Compound, Symmetry, System, Functional, Result
tetragonal Cd₅Se₄Te(100), I4̄, 19.5 Å film, r2SCAN+D3(BJ), surface energy per unit area 0.8 J/m2
cubic NbCo₄Al, F4̄3m, "Zn at the Al position, 1 in 4", GGA-PBEsol, energy of substitution 0.7 eV